DFT results

Crystal; System; Theory; Remark; Result
amorphous Si₃N₄ film surface with NH₂ and NH site densities of 4.3 and 4.3 nm⁻², respectively; "reaction RuO4 → RuO4* (in which the surface's Si-N bond parts) at a full inhibitor layer of benzenethiol (bound by PhSH + NH2* → C6H5S* + NH3; 3.4 per nm²), less one molecule per cell,, 1.16 nm² cell, gas at 10 Pa"; transition-state theory on r2SCAN+rVV10; "not checked against measurements; a higher saddle may lie on the way; from a constrained structure, not a true saddle; its edge-sharing tetrahedra may be unusually reactive; one patch of a glass that a learned potential made; the slab has a lower form; with estimated vibrations"; "log10 of the prefactor of the reaction from the adsorbed state in s⁻¹ (250 °C) 12.3; log10 of the rate constant of the reaction from the adsorbed state in s⁻¹ (250 °C) -13.5"
bare Cu(111) surface; "reaction Hf(NMe2)4 → C8H23HfN4* + H* (by C-H scission; Hf(NMe2)4 = tetrakis(dimethylamido)hafnium) at a full inhibitor layer of hexanethiol (bound by HexSH → C6H13S* + ½ H2; 6.1 per nm²), 1.48 nm² cell, gas at 10 Pa"; transition-state theory on r2SCAN+rVV10; "not checked against measurements; a surface atom is drawn up, over an unknown barrier; an inhibitor lifts off the surface, over an unknown barrier; from a constrained structure, not a true saddle; includes a rearrangement of the surface; with estimated vibrations"; "log10 of the prefactor of the reaction from the adsorbed state in s⁻¹ (250 °C) 9.9; log10 of the rate constant of the reaction from the adsorbed state in s⁻¹ (250 °C) -32.2"
bare W(110); "reaction Hf(MeCp)2Me(OMe) → Hf(MeCp)2(OMe)* + Me* (Hf(MeCp)2Me(OMe) = methoxo(methyl)bis(methylcyclopentadienyl)hafnium) at a full inhibitor layer of butanal (bound by butanal → C4H7O* + ½ H2; 4.0 per nm²), less one molecule per cell,, 1.48 nm² cell, gas at 10 Pa"; transition-state theory on r2SCAN+rVV10; "not checked against measurements; from a constrained structure, not a true saddle; the inhibitors move aside, over an unknown barrier; with estimated vibrations"; "log10 of the prefactor of the reaction from the adsorbed state in s⁻¹ (250 °C) 9.7; log10 of the rate constant of the reaction from the adsorbed state in s⁻¹ (250 °C) -16.7"
amorphous SiO₂ film surface with an areal OH density of 4.1/nm²; "reaction O-[C4H12NSi]* + AlMe2(OiPr) → O-AlMe(OiPr)* + [C4H12NSi]Me (AlMe2(OiPr) = isopropoxodimethylaluminium) at a full inhibitor layer of bis(dimethylamino)dimethylsilane (bound by SiMe2(NMe2)2 + H* → SiC4H12N* + C2H7N; 2.1 per nm²), less one molecule per cell,, 1.45 nm² cell, gas at 10 Pa"; transition-state theory on r2SCAN+rVV10; "not checked against measurements; one patch of a glass that a learned potential made; the reference layer relaxed to a lower form; the slab has a lower form; with estimated vibrations"; "log10 of the prefactor of the reaction from the adsorbed state in s⁻¹ (250 °C) 13.1; log10 of the rate constant of the reaction from the adsorbed state in s⁻¹ (250 °C) -9.4"
bare Ru(0001) surface; "reaction Hf(OiPr)4 → Hf(OiPr)3* + OiPr* (Hf(OiPr)4 = tetraisopropoxohafnium) at a full inhibitor layer of butanethiol (bound by BuSH → C4H9S* + ½ H2; 5.7 per nm²), less one molecule per cell,, 1.57 nm² cell, gas at 10 Pa"; transition-state theory on r2SCAN+rVV10; "not checked against measurements; from a constrained structure, not a true saddle; with estimated vibrations"; "log10 of the prefactor of the reaction from the adsorbed state in s⁻¹ (250 °C) 10.7; log10 of the rate constant of the reaction from the adsorbed state in s⁻¹ (250 °C) -28.5"
amorphous HfO₂ film surface with an areal OH density of 6.7/nm²; "reaction MoCl5 → MoCl4* + Cl* at a full inhibitor layer of ethanol (bound by EtOH + OH* → C2H5O* + H2O; 5.9 per nm²), 1.19 nm² cell, gas at 10 Pa"; transition-state theory on r2SCAN+rVV10; "not checked against measurements; from a constrained structure, not a true saddle; one patch of a glass that a learned potential made; with estimated vibrations"; "log10 of the prefactor of the reaction from the adsorbed state in s⁻¹ (400 °C) 10.7; log10 of the rate constant of the reaction from the adsorbed state in s⁻¹ (400 °C) 2.4"
amorphous InGaZnO₄ film surface with an areal OH density of 6.9/nm²; "reaction MoO2Cl2 → MoO2Cl* + Cl* at a full inhibitor layer of butanethiol (bound by BuSH + OH* → C4H9S* + H2O; 5.2 per nm²), 1.16 nm² cell, gas at 10 Pa"; transition-state theory on r2SCAN+rVV10; "not checked against measurements; an unconfirmed saddle; one patch of a glass that a learned potential made; the slab has a lower form; with estimated vibrations"; "log10 of the prefactor of the reaction from the adsorbed state in s⁻¹ (400 °C) 12.7; log10 of the rate constant of the reaction from the adsorbed state in s⁻¹ (400 °C) 8.3"
clean TiN(100) surface; "reaction HfCl4 → HfCl4* (between the inhibitors) at a full inhibitor layer of ethanol (bound by EtOH → C2H5O* + ½ H2; 6.7 per nm²), less one molecule per cell,, 1.78 nm² cell, gas at 10 Pa"; transition-state theory on r2SCAN+rVV10; "not checked against measurements; from a constrained structure, not a true saddle; the top may be a constrained point on the way into the layer; with estimated vibrations"; "log10 of the prefactor of the reaction from the adsorbed state in s⁻¹ (250 °C) 12.1; log10 of the rate constant of the reaction from the adsorbed state in s⁻¹ (250 °C) 10.2"
H-capped silicon (100)-(2×1) surface, one H on each atom of the dimers; reaction GeCl4 → GeCl3* + Cl*, 1.18 nm² cell, gas at 10 Pa; transition-state theory on r2SCAN+rVV10; "this method missed its lab check on sticking probabilities; with estimated vibrations"; "log10 of the prefactor of the reaction from the adsorbed state in s⁻¹ (250 °C) 12.5; log10 of the rate constant of the reaction from the adsorbed state in s⁻¹ (250 °C) -10.1"
bare Pt(111) surface; "reaction [C6H15O3Si]* + MoO2Cl2 → Cl* + [C6H15O3Si]MoO2Cl* at a full inhibitor layer of trimethoxy(propyl)silane (bound by Si(nPr)(OMe)3 → SiC6H15O3* + ½ H2; 1.8 per nm²), 1.67 nm² cell, gas at 10 Pa"; transition-state theory on r2SCAN+rVV10; "not checked against measurements; from a constrained structure, not a true saddle; the top may be a constrained point on the way into the layer; with estimated vibrations"; "log10 of the prefactor of the reaction from the adsorbed state in s⁻¹ (400 °C) 13.1; log10 of the rate constant of the reaction from the adsorbed state in s⁻¹ (400 °C) 11.3"
bare Mo(110); "reaction MoO2Cl2 → MoOCl2* + O* at a full inhibitor layer of 3-hexyne (bound by hexyne → C6H9* + ½ H2; 3.3 per nm²), 1.54 nm² cell, gas at 10 Pa"; transition-state theory on r2SCAN+rVV10; "not checked against measurements; from a constrained structure, not a true saddle; the adsorbed precursor is ionized, so this holds only at about one per cell; the top may be a constrained point on the way into the layer; with estimated vibrations"; "log10 of the prefactor of the reaction from the adsorbed state in s⁻¹ (400 °C) 11.8; log10 of the rate constant of the reaction from the adsorbed state in s⁻¹ (400 °C) 6.2"
hydroxylated (-111) surface of monoclinic ZrO₂, with 4.5 bridging OH groups per nm²; "reaction O-H* + MoCl5 → O-MoCl4* + HCl at a full inhibitor layer of trimethoxy(propyl)silane (bound by Si(nPr)(OMe)3 + H* → SiC5H13O2* + CH4O; 2.3 per nm²), 1.33 nm² cell, gas at 10 Pa"; transition-state theory on r2SCAN+rVV10; "not checked against measurements; a higher saddle may lie on the way; from a constrained structure, not a true saddle; with estimated vibrations"; "log10 of the prefactor of the reaction from the adsorbed state in s⁻¹ (400 °C) 12.4; log10 of the rate constant of the reaction from the adsorbed state in s⁻¹ (400 °C) -8.6"
bare C54-phase TiSi₂(001); reaction Mo(NMe2)4 → Mo(NMe2)3* + NMe2* (Mo(NMe2)4 = tetrakis(dimethylamido)molybdenum), 1.57 nm² cell, gas at 10 Pa; transition-state theory on r2SCAN+rVV10; "this method missed its lab check on sticking probabilities; other bonds change too; the slab has a lower form; with estimated vibrations"; "log10 of the prefactor of the reaction from the adsorbed state in s⁻¹ (250 °C) 15.2; log10 of the rate constant of the reaction from the adsorbed state in s⁻¹ (250 °C) 5.9"
amorphous WO₃, OH coverage 4.1 nm⁻² (native WOx model); "reaction O-H* + Hf(NMe2)4 → O-Hf(NMe2)3* + HNMe2 (Hf(NMe2)4 = tetrakis(dimethylamido)hafnium) at a full inhibitor layer of (dimethylamino)trimethylsilane (bound by SiMe3(NMe2) + H* → SiC3H9* + C2H7N; 2.7 per nm²), 1.46 nm² cell, gas at 10 Pa"; transition-state theory on r2SCAN+rVV10; "not checked against measurements; a surface atom is drawn up, over an unknown barrier; from a constrained structure, not a true saddle; one patch of a glass that a learned potential made; the true top may be higher; with estimated vibrations"; "log10 of the prefactor of the reaction from the adsorbed state in s⁻¹ (250 °C) 9.9; log10 of the rate constant of the reaction from the adsorbed state in s⁻¹ (250 °C) -22.2"
GaN(0001) slab in which three of every four top gallium atoms carry OH and the fourth carries H₂O; reaction O-H* + SiMe3(NMe2) → O-SiMe3* + HNMe2 (SiMe3(NMe2) = (dimethylamino)trimethylsilane), 1.05 nm² cell, gas at 10 Pa; transition-state theory on r2SCAN+rVV10; "this method missed its lab check on sticking probabilities; the polar slab has an unscreened field; the saddle may be that of another motion; the slab has a lower form; with estimated vibrations"; "log10 of the prefactor of the reaction from the adsorbed state in s⁻¹ (250 °C) 8.8; log10 of the rate constant of the reaction from the adsorbed state in s⁻¹ (250 °C) -4.3"
amorphous Ta₂O₅ film surface with an areal OH density of 4.7/nm²; "reaction O-H* + MoO2Cl2 → O-MoOCl2(OH)* at a full inhibitor layer of aniline (bound by aniline + OH* → C6H6N* + H2O; 3.9 per nm²), less one molecule per cell,, 1.27 nm² cell, gas at 10 Pa"; transition-state theory on r2SCAN+rVV10; "not checked against measurements; an unconfirmed saddle; one patch of a glass that a learned potential made; the slab has a lower form; with estimated vibrations"; "log10 of the prefactor of the reaction from the adsorbed state in s⁻¹ (400 °C) 12.1; log10 of the rate constant of the reaction from the adsorbed state in s⁻¹ (400 °C) 5.0"